* FePt2Au, (11-20)-cut slab, about 8 Å thick, with Ag for the outermost Au: HSE06 hybrid DFT net moment 1.02 μB per atom
* Cr2PdTe6 (space group P-31m), 2D sheet, 2 layers: MS-B86bl net moment 0.60 μB per atom
* MnAuAg (space group I4mm), (110) surface, 11.8 Å film: DFT-LDA net moment 1.38 μB per atom
* GdYCuO4 (space group Cmcm): HISS net moment 1.01 μB per atom